Simulation summary

compound; symmetry; method; result; lab value
As1 Sb1 Th1; P4/nmm, #129; r2SCAN+rVV10; "density 8.98 g/cm³; energy above competing phases -24 meV/atom; cohesive energy 5.24 eV/atom; states at Fermi level 0.26 per eV per atom"; -
Au2 Cl6 Re1; P2/c, #13; r2SCAN+rVV10; "density 5.99 g/cm³; energy above competing phases 25 meV/atom; cohesive energy 3.23 eV/atom"; -
Sb3 V1 Zr5; P6₃/mcm, #193; PBE; "density 7.60 g/cm³; energy above competing phases 111 meV/atom; cohesive energy 5.44 eV/atom; states at Fermi level 1.15 per eV per atom"; -
Al5 Lu3 Pd1; P-62m, #189; r2SCAN; "density 7.29 g/cm³; cohesive energy 4.58 eV/atom; states at Fermi level 0.271 per eV per atom"; -
aluminium antimonate; Pnc2, #30; r2SCAN; "density 5.84 g/cm³; energy above competing phases 34 meV/atom; cohesive energy 5.20 eV/atom"; -
SrGe2; P-3m1; r2SCAN; "density 5.08 g/cm³; energy above competing phases -46 meV/atom; cohesive energy 3.76 eV/atom; states at Fermi level 0.09 per eV per atom"; -
NaLiSiO3; P21; r2SCAN; "density 2.64 g/cm³; energy above competing phases 2 meV/atom; cohesive energy 5.28 eV/atom"; -
PuNi3-type GdFe₃; R-3m, #166; PBE; "density 8.76 g/cm³; energy above competing phases -2 meV/atom; cohesive energy 4.67 eV/atom; states at Fermi level 1.08 per eV per atom"; -
C5 N10 Sc2 Zn2; C2/m, #12; r2SCAN+D4; "density 3.07 g/cm³; energy above competing phases 49 meV/atom"; -
B11 TiAu; P4/nmm; r2SCAN; "density 12.08 g/cm³; energy above competing phases 6 meV/atom; cohesive energy 4.52 eV/atom; states at Fermi level 0.51 per eV per atom"; -
Au1 La4 Li1 O8; Cmmm, #65; r2SCAN; "density 7.13 g/cm³; energy above competing phases -25 meV/atom; cohesive energy 6.08 eV/atom"; -
B1 Ba3 O3 P1; P6₃/mmc, #194; r2SCAN+rVV10; "density 4.73 g/cm³; energy above competing phases -35 meV/atom; cohesive energy 5.68 eV/atom"; -
Sr2La2MoO8; C2/m; r2SCAN; "density 5.58 g/cm³; energy above competing phases 166 meV/atom; cohesive energy 6.06 eV/atom"; -
CNTS; C2, #5; r2SCAN; "density 4.71 g/cm³; energy above competing phases 18 meV/atom; cohesive energy 3.88 eV/atom; states at Fermi level 0.11 per eV per atom"; -
Cl1 Pd1 Se1; P-1, #2; r2SCAN+rVV10; "density 5.60 g/cm³; energy above competing phases 42 meV/atom; cohesive energy 3.34 eV/atom"; -
Rb(HF)F·H₂O; Pc, #7; r2SCAN+rVV10; "density 2.96 g/cm³; energy above competing phases 30 meV/atom; cohesive energy 3.61 eV/atom"; -
B4 Pt1 U1; Cmmm, #65; r2SCAN; "density 12.36 g/cm³; energy above competing phases 143 meV/atom; cohesive energy 6.38 eV/atom; states at Fermi level 0.46 per eV per atom"; -
Ba1 K1 Sb1; Pnma, #62; PBE; "density 3.77 g/cm³; energy above competing phases -20 meV/atom; cohesive energy 2.61 eV/atom"; -
Bi1 Cl6 Lu1; C2, #5; r2SCAN+rVV10; "density 4.18 g/cm³; energy above competing phases 8 meV/atom; cohesive energy 3.79 eV/atom"; -
YScPt2; Pmmn; r2SCAN; "density 10.65 g/cm³; energy above competing phases 44 meV/atom; cohesive energy 6.16 eV/atom; states at Fermi level 0.65 per eV per atom"; -
ordered Cs₀.₂₅Rb₀.₇₅Cl; P4/mmm, #123; r2SCAN+rVV10; "density 3.61 g/cm³; energy above competing phases 4 meV/atom; cohesive energy 3.36 eV/atom"; -
Br10 Li3 Tl3; P-1, #2; r2SCAN+rVV10; "density 5.34 g/cm³; energy above competing phases 21 meV/atom; cohesive energy 2.71 eV/atom"; -
Ba2 Ca4 Hg1 Sr1; P4/mmm, #123; r2SCAN; "density 3.28 g/cm³; cohesive energy 1.98 eV/atom; states at Fermi level 1.14 per eV per atom"; -
SrCu2(BO3)2; I-42m; r2SCAN; "density 4.08 g/cm³; energy above competing phases 35 meV/atom; cohesive energy 5.65 eV/atom"; density = 4.1 g/cm³ (tetragonal)